Q: What does r²SCAN on HSE06 geometries give for a germanium substitutional on lanthanum in hexagonal lanthanum sesquioxide (charge -2, spin 1/2, about C1 symmetry, nucleus: O with 1 Ge at 1.94 Å and 3 La at 2.37 to 2.55 Å, 1.94 Å from the atom with the most spin) (remark: this charge is never the stable one)?
A: The quadrupolar coupling constant χ of oxygen-17 is -2.70 MHz and the integrated spin magnetization in the atom's Voronoi volume is 0.073 electrons.

Q: What does r²SCAN on HSE06 geometries give for a carbon substitutional on oxygen paired with a strontium substitutional on zirconium in monoclinic zirconium(IV) oxide (charge -1, spin 1/2, on the O site with 3 Zr at a mean 2.09 Å, about C1 symmetry, nucleus: O with 4 Zr at 2.13 to 2.27 Å, 2.71 Å from the atom with the most spin)?
A: The quadrupolar coupling constant χ of oxygen-17 is -0.84 MHz and the integrated spin magnetization in the atom's Voronoi volume is 0.013 electrons.